First-principles data

Q: What does r²SCAN give for the 119Sn Mössbauer spectrum of MoSnV4 in No. 123?
A: The tin isomer shift referenced to SnO2 or CaSnO3 is 1.58 mm/s, the quadrupole splitting ΔEQ of Sn is 0.87 mm/s, the principal component of the electric field gradient at the tin site is -10.5 ×10²¹ V/m² and the asymmetry parameter η of the Sn EFG tensor is 0.00.

Q: What does r²SCAN give for the 119Sn Mössbauer spectrum of Ge4Mn6ScSn2 in No. 191?
A: The tin isomer shift referenced to SnO2 or CaSnO3 is 1.75 mm/s, the quadrupole splitting ΔEQ of Sn is 0.46 mm/s, the principal component of the electric field gradient at the tin site is -5.51 ×10²¹ V/m² and the asymmetry parameter η of the Sn EFG tensor is 0.00.

Task: estimate the r2SCAN+rVV10 result for the 119Sn Mössbauer spectrum of K2HgSnI6 in R3.
Answer: tin isomer shift referenced to SnO2 or CaSnO3 3.78 mm/s, quadrupole splitting ΔEQ of Sn 0.23 mm/s, principal component of the electric field gradient at the tin site -2.78 ×10²¹ V/m² and asymmetry parameter η of the Sn EFG tensor 0.00

Task: estimate the r2SCAN+rVV10 result for the 119Sn Mössbauer spectrum of Br8CsSn2V in No. 2.
Answer: tin isomer shift referenced to SnO2 or CaSnO3 3.96 mm/s, quadrupole splitting ΔEQ of Sn 0.58 mm/s, principal component of the electric field gradient at the tin site -6.94 ×10²¹ V/m² and asymmetry parameter η of the Sn EFG tensor 0.15

Task: estimate the r2SCAN+rVV10 result for the 119Sn Mössbauer spectrum of RbSn2Cl5 in I4/mcm.
Answer: tin isomer shift referenced to SnO2 or CaSnO3 4.01 mm/s, quadrupole splitting ΔEQ of Sn -1.29 mm/s, principal component of the electric field gradient at the tin site 14.3 ×10²¹ V/m² and asymmetry parameter η of the Sn EFG tensor 0.76

Q: What does r²SCAN give for the 119Sn Mössbauer spectrum of URuSn in P-62m?
A: The tin isomer shift referenced to SnO2 or CaSnO3 is 1.69 mm/s.

Q: What does r²SCAN give for the 119Sn Mössbauer spectrum of LaMgInSn in Pmmm?
A: The tin isomer shift referenced to SnO2 or CaSnO3 is 2.17 mm/s, the quadrupole splitting ΔEQ of Sn is -1.75 mm/s, the principal component of the electric field gradient at the tin site is 20.2 ×10²¹ V/m² and the asymmetry parameter η of the Sn EFG tensor is 0.53.

Task: estimate the r²SCAN result for the 119Sn Mössbauer spectrum of AgCm3SnS7 in P63.
Answer: tin isomer shift referenced to SnO2 or CaSnO3 1.37 mm/s, quadrupole splitting ΔEQ of Sn 0.27 mm/s, principal component of the electric field gradient at the tin site -3.31 ×10²¹ V/m² and asymmetry parameter η of the Sn EFG tensor 0.00

Task: estimate the r²SCAN result for the 119Sn Mössbauer spectrum of Cu2S5Sn2Zr in No. 12.
Answer: tin isomer shift referenced to SnO2 or CaSnO3 3.82 mm/s, quadrupole splitting ΔEQ of Sn -0.24 mm/s, principal component of the electric field gradient at the tin site 2.90 ×10²¹ V/m² and asymmetry parameter η of the Sn EFG tensor 0.27

Task: estimate the r²SCAN result for the 119Sn Mössbauer spectrum of Pd9Sn2V in No. 123.
Answer: tin isomer shift referenced to SnO2 or CaSnO3 1.70 mm/s, quadrupole splitting ΔEQ of Sn -0.05 mm/s, principal component of the electric field gradient at the tin site 0.60 ×10²¹ V/m² and asymmetry parameter η of the Sn EFG tensor 0.00

Task: estimate the r²SCAN result for the 119Sn Mössbauer spectrum of AgMnS4Sn in No. 74.
Answer: tin isomer shift referenced to SnO2 or CaSnO3 1.20 mm/s, quadrupole splitting ΔEQ of Sn -0.61 mm/s, principal component of the electric field gradient at the tin site 7.17 ×10²¹ V/m² and asymmetry parameter η of the Sn EFG tensor 0.34

Task: estimate the r²SCAN result for the 119Sn Mössbauer spectrum of Ca2Pd4Sb3Sn in No. 115.
Answer: tin isomer shift referenced to SnO2 or CaSnO3 2.03 mm/s, quadrupole splitting ΔEQ of Sn 1.23 mm/s, principal component of the electric field gradient at the tin site -14.8 ×10²¹ V/m² and asymmetry parameter η of the Sn EFG tensor 0.00